Crystal  Symmetry  System  Theory  Remark  Result  expt.
Mn31MoN32  I4/mmm, no. 139  -  r2SCAN meta-GGA  -  volume 9.2 Å³/atom  -
rocksalt NSc  -  -  HSE06 hybrid DFT  -  energy of formation -2.07 eV/atom  formation enthalpy = -297.9 kJ/mol (NaCl type, 298 K)
delafossite AgLuO2  -  -  HSE06 hybrid DFT  -  calculated least direct gap 4.38 eV  -
K2Pt2Sn  C2/c, no. 15  -  r2SCAN+rVV10  -  shear modulus 20 GPa; Young's modulus 53 GPa  -
BaCuSe3Y  Cmcm, no. 63  -  HSE06 hybrid DFT  -  net moment 0.00 μB/atom  -
PtRh5  Cmmm, no. 65  -  r2SCAN meta-GGA  -  elongation of the equilibrium shape 1; flatness of the equilibrium shape 1.01; mean surface energy of the equilibrium shape 2.285 J/m²; formation energy of a 5 nm particle 0.240 eV per atom; sphericity of the equilibrium shape 0.93  -
Mn2Ni (1 0 0)  Pnma, no. 62  -  r2SCAN meta-GGA  -  work function 4.10 eV  -
A15 Nb3Pt  -  -  r2SCAN meta-GGA  -  bulk modulus 216 GPa  -
hcp Dy  -  -  r2SCAN meta-GGA  4f moments left out; the magnetic order is undecided  net moment 0.60 μB/atom  saturation moment per atom = 10 μB
AlGaN2  P3m1, no. 156  -  the study of doping limits (r2SCAN, against HSE06's band edges)  -  n-type doping limit below the conduction-band bottom -0.45 eV; p-type doping limit above the valence-band top 0.31 eV; higher doping limit 0.31 eV  -
Sc3Pd4  R-3  -  r2SCAN meta-GGA  -  net moment 0.00 μB/atom  -
O6Se2Si  P2_1/c, no. 14  -  r2SCAN+D4  -  net moment 0.00 μB/atom  -
Al2Ba4S5Te2 (2 0 1)  P4/mbm, no. 127  -  r2SCAN meta-GGA  -  surface energy 0.57 J/m2  -
O64SbSr24V15  R3m, no. 160  -  r2SCAN meta-GGA  -  density 4.52 g/cm³; energy above competing phases 10 meV/atom; cohesive energy 5.93 eV/atom  -
Hg3Se2Tl  C2/m, no. 12  -  r2SCAN+rVV10  -  net moment 0.00 μB/atom  -
AlGaSc2 (1 1 1)  Fm-3m, no. 225  -  DFT (PBEsol)  -  surface energy 1.46 J/m2  -
Cd2MgSe3  Cmc2_1, no. 36  -  DD-r2SCANH with spin-orbit coupling  -  calculated band gap 2.68 eV  -
Fe3Rh  Fm-3m, no. 225  -  r2SCAN meta-GGA  -  mean energy of a set of vacancies 1.85 eV  -
BCuF5  C2/c, no. 15  -  r2SCAN meta-GGA  -  largest atomic moment 0.76 μB; magnetisation 0.00 T; lead of parallel spins over the best other order -17 meV per magnetic atom  -
Ni3P2  C2/m, no. 12  -  r2SCAN meta-GGA  -  energy of formation -0.44 eV/atom  -
Ge64Y  P-43m, no. 215  B at an interstitial site  r2SCAN meta-GGA  -  volume that one added B atom takes up -5.5 Å³; change of the cell's net moment with one B atom added 0.00 μB  -
Hf5N4Sc (1 1 -2)  C2/m, no. 12  -  r2SCAN meta-GGA  -  surface energy 1.68 J/m2  -
RhAl15Bi8As8  C2  -  r2SCANh  -  energy of formation -0.26 eV/atom  -
NiPt15Se16  Fmmm  -  r2SCAN meta-GGA  -  energy of formation -0.37 eV/atom  -